Calculated properties

[HSE06 ΔSCF on r2SCAN+rVV10 geometries] bare, unpassivated (001) surface of the monoclinic polymorph of HfO2, surface O atom (bonded to 2 Hf, and to Ta of the adsorbate; 0.2 Å above the adsorbate-free surface's top heavy atom; one of 2 alike) beside reacted TaCl5 (split into Cl4Ta (on Hf and O) and Cl (on Hf)), areal coverage of 0.95 per square nanometer (remark: its lab check passed, but had no case like this; the surface is metastable, as it has a lower form; other products may be lower): BE(O 1s) relative to E_vac of the surface prior to adsorption (single-line experimental calibration) = 536.03 eV, E_B(O 1s) − E_B(substrate O 1s) = -0.02 eV
[HSE06 ΔSCF on r2SCAN+rVV10 geometries] OH-terminated amorphous Ta2O5 (4.7 OH nm⁻²), surface O atom (bonded to H and 2 Ta, and to Zr of the adsorbate; donating an H bond to N; 1.7 Å below the adsorbate-free surface's top heavy atom) beside the adsorbed product of the step O-H* + Zr(NMe2)4 → O-Zr(NMe2)3* + HNMe2, areal coverage of 0.79 per square nanometer (remark: its lab check passed, but had no case like this; one small patch, and a learned potential made the glass; the surface is metastable, as it has a lower form; the product may have lower forms): BE(O 1s) relative to E_vac of the surface prior to adsorption (single-line experimental calibration) = 536.74 eV, E_B(O 1s) − E_B(substrate O 1s) = 1.42 eV
[HSE06 ΔSCF on r2SCAN+rVV10 geometries] low-cristobalite SiO2 (101) facet terminated by single silanols at 4.9/nm², O atom (in HIOSb; bonded to H and Sb; accepting an H bond from O, donating an H bond to O) of the adsorbed product of the step O-SbI2* + H2O → O-SbI(OH)* + HI (earlier: SbI3 binds at O-H and loses I as HI), areal coverage of 0.61 per square nanometer (remark: its lab check passed, but had no case like this; the product may have lower forms; less sure, as electrons probably drifted into a level that the hole pulls down): BE(O 1s) relative to E_vac of the surface prior to adsorption (single-line experimental calibration) = 537.68 eV, E_B(O 1s) − E_B(substrate O 1s) = -0.27 eV
[PBEsol ΔSCF on r2SCAN+rVV10 geometries] hexagonal La2O3(0001) hydroxylated to 10.0 OH groups/nm², surface O atom (bonded to H and 3 La; 0.2 Å below the adsorbate-free surface's top heavy atom) beside reacted SiHCl3 (split into Cl2HSi (on O) and Cl (on La)), areal coverage of 0.83 per square nanometer (remark: its lab check passed, but had no case like this; one of several forms of this termination; the surface is metastable, as it has a lower form; other products may be lower; a little less sure, as it converged slowly): BE(O 1s) relative to E_vac of the surface prior to adsorption (single-line experimental calibration) = 534.10 eV
[PBEsol ΔSCF on r2SCAN+rVV10 geometries] β-Si3N4(0001) (6.0 NH2/nm², 6.0 NH/nm²), O atom (in C4FeO4; bonded to C; one of 4 alike) of the adsorbed product of the step Fe(CO)5 → Fe(CO)4* + CO, areal coverage of 0.67 per square nanometer (remark: its lab check passed, but had no case like this; the product may have lower forms; less sure, as electrons probably drifted into a level that the hole pulls down): BE(O 1s) relative to E_vac of the surface prior to adsorption (single-line experimental calibration) = 537.06 eV
[HSE06 ΔSCF on r2SCAN+rVV10 geometries] hydroxylated α-Al2O3(0001) (15.3 bridging OH/nm²), surface O atom (bonded to 2 Al, and to Al of the adsorbate; level with the adsorbate-free surface's top heavy atom; one of 2 alike) beside the adsorbed product of the step (O)2AlCl* + H2O → (O)2Al(OH)* + HCl (earlier: AlCl3 monomer binds at O-H and loses Cl as HCl, then the grafted group loses Cl as HCl to another O-H), areal coverage of 0.73 per square nanometer (remark: its lab check passed, but had no case like this; the product may have lower forms): BE(O 1s) relative to E_vac of the surface prior to adsorption (single-line experimental calibration) = 534.02 eV, E_B(O 1s) − E_B(substrate O 1s) = -0.14 eV
[PBEsol ΔSCF on r2SCAN+rVV10 geometries] hydroxylated anatase TiO2(001), with 4.7 terminal OH per nm², surface O atom (bonded to H and 2 Ti; 1.4 Å below the adsorbate-free surface's top heavy atom) beside intact adsorbed Hf(NMe2)4, coverage 0.78 per nm² (remark: its lab check passed, but had no case like this; the real surface's full reconstruction is left out; at best metastable, as a reacted form is lower): BE(O 1s) relative to E_vac of the surface prior to adsorption (single-line experimental calibration) = 536.48 eV, E_B(O 1s) − E_B(substrate O 1s) = 0.80 eV
[r2SCAN ΔSCF on r2SCAN+rVV10 geometries] bare (010) β-Ga2O3, surface O atom (bonded to 2 Ga, and to B of the adsorbate; level with the adsorbate-free surface's top heavy atom) beside reacted BCl3 (split into BCl2 (on Ga and O) and Cl (on Ga)), areal coverage of 0.73 per square nanometer (remark: its lab check passed, but had no case like this; the surface is metastable, as it has a lower form; other products may be lower): BE(O 1s) relative to E_vac of the surface prior to adsorption (single-line experimental calibration) = 537.90 eV, E_B(O 1s) − E_B(substrate O 1s) = 1.55 eV, O 1s CLS in the initial-state approximation, relative to the substrate peak = 1.27 eV, relaxation contribution to the O 1s chemical shift with respect to the substrate peak = 0.28 eV
[PBEsol ΔSCF on r2SCAN+rVV10 geometries] bare Cu(111), O atom (bonded to P, and to Cu of the surface) of intact adsorbed PO(OMe)3, coverage 1.14 per nm² (remark: its lab check passed, but had no case like this): E_B(O 1s) (E_F = 0, calibrated to one experimental line) = 531.93 eV
[r2SCAN ΔSCF on r2SCAN+rVV10 geometries] adsorbate-free wurtzite-type ZnO(10-10), surface O atom (bonded to H and 3 Zn; level with the adsorbate-free surface's top heavy atom) beside reacted HCOOH (split into CHO2 (on Zn) and H (on O)), areal coverage of 0.75 per square nanometer (remark: other products may be lower): BE(O 1s) relative to E_vac of the surface prior to adsorption (single-line experimental calibration) = 537.63 eV, E_B(O 1s) − E_B(substrate O 1s) = 2.16 eV, O 1s CLS in the initial-state approximation, relative to the substrate peak = 1.04 eV, relaxation contribution to the O 1s chemical shift with respect to the substrate peak = 1.12 eV
[r2SCAN ΔSCF on r2SCAN+rVV10 geometries] H-covered Si(100)-p(2×1) with all dimers doubly occupied (one H per dimer Si), O atom (in C4H10O2Sb; bonded to C and Sb; one of 2 alike) of the adsorbed product of the step Si-H* + Sb(OEt)3 → Si-Sb(OEt)2* + EtOH, areal coverage of 0.85 per square nanometer (remark: its lab check passed, but had no case like this; the product may have lower forms; less sure, as electrons probably drifted into a level that the hole pulls down): BE(O 1s) relative to E_vac of the surface prior to adsorption (single-line experimental calibration) = 535.67 eV
[PBEsol ΔSCF on r2SCAN+rVV10 geometries] bare monoclinic ZrO2(-111), surface O atom (bonded to 3 Zr, and to Cl of the adsorbate; 0.5 Å below the adsorbate-free surface's top heavy atom) beside intact adsorbed ClF3, coverage 0.75 per nm² (remark: its lab check passed, but had no case like this; at best metastable, as a reacted form is lower): BE(O 1s) relative to E_vac of the surface prior to adsorption (single-line experimental calibration) = 536.13 eV, E_B(O 1s) − E_B(substrate O 1s) = 0.79 eV